First-principles data

1. Na2Cu2CrTe4 [#12]: r2SCAN meta-GGA calculated band gap with spin-orbit coupling 0.00 eV
2. Pu2CS [#166]: r2SCAN meta-GGA calculated band gap with spin-orbit coupling 0.06 eV
3. HfZrAu4 [#123]: r2SCAN meta-GGA calculated band gap with spin-orbit coupling 0.00 eV
4. LaPaS3 [#62]: r2SCAN meta-GGA calculated band gap with spin-orbit coupling 0.00 eV
5. Mg2ZnBi2 [Ibam]: r2SCAN+rVV10 calculated band gap with spin-orbit coupling 0.00 eV
6. PtZn2Al [#59]: r2SCAN meta-GGA calculated band gap with spin-orbit coupling 0.00 eV
7. Pd4Au3Sb [#139]: HSE06 hybrid DFT calculated band gap with spin-orbit coupling 0.00 eV
8. Y2Sc3Ir2 [#12]: r2SCAN meta-GGA calculated band gap with spin-orbit coupling 0.00 eV
9. Rh2IrPt2 [#71]: r2SCAN meta-GGA calculated band gap with spin-orbit coupling 0.00 eV
10. Y6SiTe3S2 [C2/m]: HSE06 hybrid DFT calculated band gap with spin-orbit coupling 0.00 eV
11. Ca2Rh3IrAs4 [#115]: HSE06 hybrid DFT calculated band gap with spin-orbit coupling 0.00 eV
12. Ba2Am(BO3)2 [#12]: r2SCAN meta-GGA calculated band gap with spin-orbit coupling 0.00 eV
13. Sr2IrPtSn4 [#38]: r2SCAN meta-GGA calculated band gap with spin-orbit coupling 0.00 eV
14. Hf4CuC2 [#63]: r2SCAN meta-GGA calculated band gap with spin-orbit coupling 0.00 eV
15. Ce2PaS6 [#71]: r2SCAN meta-GGA calculated band gap with spin-orbit coupling 0.00 eV
16. Ba6N3Te [#11]: r2SCAN+rVV10 calculated band gap with spin-orbit coupling 0.00 eV